Calculated properties

According to B3LYP-D4/C-PCM, the first transition state in the aqueous cleavage of the In-N bond of In(OH)F(H2O)-NHIn(OH)2(H2O) (a cluster model of InN) by H3PO4 (3 further explicit waters, etchant at 1 mol/L, a path on which the metal first binds the new group; at this point: In-O forms) has an In-N bond distance (bond to the leaving group) of 2.168 angstrom, a magnitude of the imaginary wavenumber of 83 1/cm, a r(In–O, forming) of 2.865 angstrom and a ∠(incoming group···central atom–leaving group) of 76 degrees.